Computed values

alpha-PbO2, C_{Pb}, 1-in-8 replacement | LAK (remark: doubtful: it includes the strain energy of another functional's geometry) | ΔE_sub 3.6 eV
Co2Si (space group Pnma), Au substituting for Si, 1 in 8 | DFT-PBEsol | ΔE_sub 3.8 eV
Si7C5Ge2 (space group Imm2, orthorhombic), P_{Ge}, 1-in-4 replacement | DFT-PBEsol | ΔE_sub -0.7 eV
ordered PtS0.25Se1.25Te0.5 (space group P3m1, trigonal), Cl_{Se} (site 1 of 5), 1-in-15 replacement | r²SCAN+SOC (remark: doubtful: it includes the strain energy of another functional's geometry) | ΔE_sub 0.4 eV